Calculated properties

| Crystal | Symmetry | Case | Theory | Result | measured |
|---|---|---|---|---|---|
| EuHBr | P4/nmm | - | r²SCAN | density 6.21 g/cm³; energy above competing phases -37 meV/atom; cohesive energy 3.51 eV/atom | - |
| Pd<sub>3</sub>LaH | Pm-3m | - | r2SCAN+rVV10 | density 10.05 g/cm³; cohesive energy 4.57 eV/atom; states at Fermi level 0.34 per eV per atom | - |
| PdAcGe | P-6m2 | - | r²SCAN | density 9.02 g/cm³; energy above competing phases -42 meV/atom; cohesive energy 4.80 eV/atom; states at Fermi level 0.79 per eV per atom | - |
| Mo<sub>3</sub>W<sub>5</sub>Na<sub>16</sub>O<sub>32</sub> | P222 | - | r²SCAN | density 4.12 g/cm³; energy above competing phases 43 meV/atom; cohesive energy 5.20 eV/atom | - |
| CrB-type TiB | - | non-spin-polarized | r2SCAN+rVV10 | density 4.63 g/cm³; cohesive energy 6.51 eV/atom; states at Fermi level 0.46 per eV per atom | TiB (Pnma): density 4.52 g/cm³, cohesive energy 279 kcal/mol, or 6.05 eV per atom (298 K) |
| Ga<sub>2</sub>Zr | Cmcm | - | r²SCAN | density 7.11 g/cm³; cohesive energy 4.38 eV/atom; states at Fermi level 0.38 per eV per atom | - |
| GdPd2Al3 | P6/mmm | - | r²SCAN | density 7.08 g/cm³; energy above competing phases -37 meV/atom; cohesive energy 4.71 eV/atom; states at Fermi level 0.39 per eV per atom | - |
| AlIr<sub>2</sub>Y<sub>2</sub> | C2/c | - | r²SCAN | density 9.61 g/cm³; energy above competing phases 8 meV/atom; cohesive energy 6.21 eV/atom; states at Fermi level 0.60 per eV per atom | - |
| cubic CsSnCl3 | Pm-3m | - | r2SCAN+rVV10 | density 3.53 g/cm³; energy above competing phases 27 meV/atom; cohesive energy 3.33 eV/atom | CsSnCl3 (monoclinic, P21/c): density 3.45 g/cm³ (single crystal, directly measured density) |
| Y<sub>2</sub>BaO<sub>4</sub> | Pnma | - | r²SCAN | density 5.77 g/cm³; energy above competing phases -29 meV/atom; cohesive energy 6.68 eV/atom | - |
| CuScS2 | P3m1 | - | r2SCAN+rVV10 | density 4.00 g/cm³; energy above competing phases -30 meV/atom; cohesive energy 5.13 eV/atom | - |
| Cu<sub>6</sub>La<sub>2</sub>Ba | P6/mmm | - | r²SCAN | density 6.77 g/cm³; cohesive energy 3.79 eV/atom; states at Fermi level 0.584 per eV per atom | - |
| Cu<sub>2</sub>Ca<sub>3</sub>Si<sub>2</sub> | C2/m | - | r²SCAN | density 3.21 g/cm³; energy above competing phases 13 meV/atom; cohesive energy 3.76 eV/atom; states at Fermi level 0.32 per eV per atom | - |
| Nb<sub>8</sub>Ba<sub>3</sub>O<sub>13</sub> | Pmmm | - | r2SCAN+rVV10 | density 7.03 g/cm³; energy above competing phases 47 meV/atom; cohesive energy 6.81 eV/atom; states at Fermi level 0.33 per eV per atom | - |
| D03 Mg<sub>3</sub>Pr | - | - | r²SCAN | density 3.47 g/cm³; energy above competing phases -34 meV/atom; states at Fermi level 0.48 per eV per atom | density 3.485 g/cm³ (Fe3Al type, single crystal) |
| Ta<sub>2</sub>CeSrO<sub>8</sub> | C2 | - | r²SCAN | density 7.56 g/cm³; energy above competing phases 75 meV/atom; cohesive energy 7.03 eV/atom | - |